Computed values

a-InGaZnO₄ cooled at a rate of 270 × 10¹² K/s, O atom (bonded to 3 In and 1 Ga; 2.86 Å from the defect) at an O vacancy holding two H (charge 0; as two H on metals; the missing O was bonded to 2 In and 1 Ga; nearest metals Ga at 1.8 Å, In at 2.3 Å, Zn at 2.8 Å, In at 2.9 Å and Zn at 3.5 Å) | r²SCAN (remark: not checked against measurements; a learned potential made the glass; includes a lasting rearrangement of the glass; with the core hole its sign may differ) | initial-state O 1s binding-energy shift (relative to its element's mean in the defect-free film) 0.23 eV | initial-state O 1s binding-energy shift (relative to the same atom without the defect) -0.14 eV